Calculated properties

B on Si's site with added H near the interface of Si3N4 on Si(001), 0.7 Å into the Si from interface 1 | TASK (remark: one site in one model; shallow levels aren't counted; includes a wider rearrangement of the stack) | charge state stable for all Fermi levels in the Si band gap: 0.00 e
regular Si-Si bond with added H and OH near the interface of SiO2 on Si(001), distance from interface 2 into the amorphous SiO2: 0.2 Å | hybrid DFT (HSE06) (remark: one site in one model; shallow levels aren't counted; a lower structure may be missing; its depth differs with its charge) | charge state stable for all Fermi levels in the Si band gap: 0.00 e